First-principles data

compound, symmetry, method, remark, result
ordered Zr2As0.5P0.5, Imma, LDA, doubtful: it includes the strain energy of another functional's geometry, formation energy referenced to the P4/nmm phases of Zr2As and Zr2P 6.975 meV/atom
Ag2Al2SeS3, C2, HSE06, doubtful: it includes the strain energy of another functional's geometry, formation energy referenced to the I-42d phases of AgAlSe2 and AgAlS2 4.149 meV/atom